Computed values

- SrPd6SiAs3 in P-6m2: r²SCAN average QTAIM atomic volume of Sr 16.9 Å3, average QTAIM atomic volume of Pd 17.0 Å3, average QTAIM atomic volume of Si 11.5 Å3, average QTAIM atomic volume of As 18.2 Å3